DFT results

compound  space group  case  method  γ_surf [J m-2]
CaCu₂S₂(101̄2) slab  No. 164  S termination above Cu  r²SCAN  0.48
BaPdIn₂(010) slab  No. 63  Ba termination above 2 In  r²SCAN  0.58
Rh7Bi4S4  C2/m  (001) surface, ending in half a plane of Rh over Rh and 2 S  r²SCAN  0.55
ZnNi4O5  Immm  (105) surface, ending in ZnNi4O5 over ZnNi4O5  r²SCAN+U  1.07
La₂Pd₃AlSi₄(112) slab  No. 115  Pd termination above Si  r²SCAN  1.17
Cs₃(B₁₂H₁₂)Cl(101̄1) slab  No. 166  half a layer of Cs₂Cl termination above H  r²SCAN  0.27
Sr2CoSbO6  C2/m  (111) surface, ending in 2 O over O  r²SCAN+U  1.17
CaP  P-62m  (10-10) surface, ending in Ca over 2 P, Ca and Ca2P2  r²SCAN  1.11